DFT results

Calculations on SrCdO2 [No. 123] (at the lattice parameters of SrCuO2) with AM05 yield a density of states within about 0.2 eV of the Fermi level of 0.152 states/eV per atom and a mean Fermi velocity of 6.340 10⁵ m/s.
With PET-MAD-S 1.6 (machine-learned potential), we obtain for Zr2V2CN3 [Pm] a formation energy of -1.4 eV/atom.
With DSH, we obtain for ScInAl2N4 [P-4m2] (-2.4% biaxial strain in the (100) plane) a calculated band gap of 3.5 eV.
Calculations on Sc2TiZnN [No. 123] with N12 yield a density of states within about 0.2 eV of the Fermi level of 0.504 states/eV per atom.
With r²SCAN+D3(BJ), we obtain for Po3Se4S2 [No. 1] a density of 6.486 g/cm³, a mean distance to the nearest neighbour of 2.478 Å, a lattice constant a of 6.618 Å, a lattice constant b of 6.819 Å, a lattice constant c of 7.093 Å and a mean distance from Se to its nearest neighbour of 2.343 Å.
Calculations on Nb2WZn [No. 123] with r²SCAN yield a formation energy of 0.0 eV/atom.
Calculations on Cd3PbSn2Se4Te2 [No. 5] with GGA-PBEsol (remark: doubtful: it relaxed to a cell whose proportions differ from the given one's by over 8%) yield a volume of 26 Å³/atom.
With LAK, we obtain for SrTaPt [No. 129] a density of states within about 0.2 eV of the Fermi level of 0.816 states/eV per atom.
With PBEsol+DMFT, we obtain for NbAu2 [No. 191] (pressure: 12 GPa) a largest lasting moment of a d shell in the paramagnet of 0.082 μB, a largest instantaneous moment of a d shell of 1.758 μB and a mass enhancement of the quasiparticles of 1.103.
With r²SCAN+rVV10, we obtain for PtTeCl2 [No. 11] a formation energy of -0.6 eV/atom.
Calculations on Sb3AlN3P [No. 156] (at the lattice parameters of In3AlN3P) with r²SCAN yield a density of states within about 0.2 eV of the Fermi level of 0.333 states/eV per atom.
Calculations on CsRbSe [No. 129] with MS-B86bl yield a hole mass (harmonic mean over directions) of 1.880 m_e.